Formula  Symmetry  Method  Cell volume per atom [Å³ per atom]
Mn2MoAl  Fm-3m  r2SCAN  14.5
MgCoC  P4₂/mmc, No. 131  r2SCAN  12.2